r²SCAN gives Mg3ZnIn2 [Ibam] a nearest-neighbour Zn–In distance of 2.83 angstrom and a nearest-neighbour Mg–In distance of 2.90 angstrom.
r²SCAN gives YMg₄Zn₂ [P4₂/mnm, No. 136] a nearest-neighbour Mg–Zn distance of 2.70 angstrom and a nearest-neighbour Y–Zn distance of 3.29 angstrom.
r²SCAN predicts that MgBe₂H₆ [Ibam, No. 72] has a nearest-neighbour Be–H distance of 1.41 angstrom and a nearest-neighbour Mg–H distance of 1.81 angstrom.
r2SCAN+rVV10 predicts that C₆H₈Na₂O₁₁S₂ [P-1, No. 2] has a nearest-neighbour H–O distance of 0.97 angstrom, a nearest-neighbour H–C distance of 1.08 angstrom, a nearest-neighbour C–O distance of 1.35 angstrom, a C–C nearest-neighbor distance of 1.38 angstrom, a nearest-neighbour O–S distance of 1.45 angstrom and a nearest-neighbour Na–O distance of 2.23 angstrom.
r²SCAN gives WPd₂ [I4/mmm, No. 139] a nearest-neighbour W–Pd distance of 2.74 angstrom.
r²SCAN gives GdAsS [Pnma, No. 62] an As–As nearest-neighbor distance of 2.53 angstrom and a nearest-neighbour Gd–S distance of 2.82 angstrom.
r²SCAN predicts that CaIr [P6₃/mmc, No. 194] has an Ir–Ir nearest-neighbor distance of 2.40 angstrom and a nearest-neighbour Ca–Ir distance of 3.04 angstrom.
r²SCAN predicts that ZrCuAuIn [F-43m, No. 216] has a nearest-neighbour Cu–In distance of 2.86 angstrom, a nearest-neighbour Zr–Au distance of 2.86 angstrom and a nearest-neighbour Zr–Cu distance of 2.86 angstrom.